Computed values

Task: estimate the RPBE//rev-vdW-DF2 result for cyclo[CH(SiCl<sub>3</sub>)CHCHCHCH]* → C5H5* + SiCl<sub>3</sub>* on the Si-terminated PtSi(011) surface (b < a < c) (remark: not checked against measurements).
Answer: ΔE<sub>rxn</sub> (species adsorbed separately) 0.05 eV

Task: estimate the CCSD(T)//ωB97X-D3(BJ) result for gaseous BuPO3H2 (name: butylphosphonic acid) (remark: not checked against measurements; more diffuse functions might bind the anion more; the ion is at best metastable).
Answer: AEA -0.12 eV and anion VDE 0.26 eV

Task: estimate the RPBE//rev-vdW-DF2 result for WF6 (Pnma) (remark: not checked against measurements; has imaginary modes).
Answer: enthalpy of formation at 298 K from solid W and F<sub>2</sub> gas at 1 bar (harmonic approximation) -2.619 eV per atom

Q: What does r²SCAN give for the 10 non-hydroxyl O atoms (those within 4 Å of the defect) at interstitial H (charge +1; as a hydroxyl; nearest metals Ga at 2.4 Å, In at 2.6 Å, In at 2.6 Å, Zn at 2.7 Å and In at 2.8 Å) in amorphous In-Ga-Zn-O (In:Ga:Zn = 3:1:2) (remark: not checked against measurements; a learned potential made the glass; without the cell's charged background, about 0.2 eV higher per unit of positive charge)?
A: The average initial-state O 1s BE shift vs. the same atoms in the defect-free cell is 0.16 eV.

Task: estimate the HISS result for self-trapped holes (a peroxide at charge +2) in amorphous In-Ga-Zn oxide (In:Ga:Zn = 10:1:1) (on atoms within a few Å of an O site at the top of the valence band, originally bonded to Ga at 1.90 Å, Zn at 2.07 Å, In at 2.20 Å, In at 2.27 Å) (remark: a learned potential made the glass; not checked against measurements, and a related check on crystals missed; a single hole may be bound too weakly; one site in one model).
Answer: correlation energy U including structural relaxation -1.33 eV

Task: estimate the ωB97M-V//r²SCAN+rVV10 result for the reaction O-SiH(NMe2)2* + O3 → O-Si(NMe2)2(OOOH)* (oxidant's insertion; following O-H* + SiH(NMe2)3 → O-SiH(NMe2)2* + HNMe2; the grafted Si is bonded to one O of the surface) on alpha-cristobalite SiO<sub>2</sub> (101) surface, single silanol coverage 4.9 /nm² (1.63 nm² surface cell) (remark: not checked against measurements; one determinant describes ozone poorly).
Answer: activation barrier from the adsorbed state 0.41 eV, ΔE<sub>TS</sub> with reactants at infinite separation as reference 0.26 eV and reverse activation energy 4.31 eV

Q: What does r²SCAN give for an N DB with three Ga back bonds near the SiO<sub>2</sub>/(1-100) GaN interface (0.9 Å into the GaN from interface 2, Fermi level at the VBM of GaN, against H2 molecules) (remark: one site in one model; not checked against measurements)?
A: The formation energy relative to the H-passivated site (q = 0) is 2.61 eV and the formation energy relative to the H-passivated site (q = -1) is 3.54 eV.

Q: What does transition-state theory on r²SCAN+rVV10 give for the reaction Si-CH3 + HF → Si-F + CH4 of one molecule with one Si-CH3 bond in amorphous Si<sub>40</sub>C<sub>44</sub>H<sub>60</sub> (SiC:H, [H] = 42 at.%) (at one 1.88 Å bond picked for a low transition state, with the attacked Si bonded to 2 C and 2 Si, and the leaving C to 3 H and 1 Si at angles of 108°, 109° and 114° to the bond) (remark: not checked against measurements; the glass is a bond-switching model; no tunnelling or back reaction)?
A: The log10 of the pre-exponential factor in s⁻¹ at 900 °C, including the zero-point contribution is 12.4.

Task: estimate the optB88-vdW//r²SCAN+rVV10 result for a full inhibitor layer of butanethiol (bound by BuSH → C4H9S* + H*, opening a bond of the surface) on amorphous Si<sub>3</sub>N<sub>4</sub> surface with 4.3 F atoms and 4.3 NH groups per nm² (1.16 nm² surface unit cell, packing density 1.7 molecules/nm²) (remark: r2SCAN+rVV10 missed its lab check on layers' densities and losses; one patch of a glass that a learned potential made; sensitive to the site; the slab has a lower form; this layer may not form).
Answer: reaction energy per molecule, averaged over the layer -1.40 eV and reaction energy for re-adsorption of the most weakly bound molecule -1.18 eV

Q: What does r²SCAN-D4//ωB97X-D3(BJ) give for Co(CO)<sub>2</sub>(NO)⁻ formation from gaseous Co(CO)<sub>3</sub>(NO) by electron-induced dipolar dissociation with loss of CO⁺ (remark: not checked against measurements)?
A: The thermochemical threshold at 0 K is 13.71 eV.

Q: What does PW6B95-D3(BJ)//ωB97X-D3(BJ) give for the gas-phase protolysis Rh(C2H4)2Cp + N2H4 → Rh(NH2NH)(C2H4)2 + CpH (remark: the same calculation in ωB97M-V missed its lab check on transition metals' reaction enthalpies)?
A: The ΔH<sub>r</sub>(T = 298 K) is 128.2 kJ mol⁻¹.

Q: What does HSE give for Mg<sub>Ta</sub> in LiNbO3-type LiO<sub>3</sub>Ta (remark: the host's gap is unsure)?
A: The transition level ε(+/0) measured from the VBM is 1.34 eV and the transition level ε(+/0) measured down from the CBM is 4.15 eV.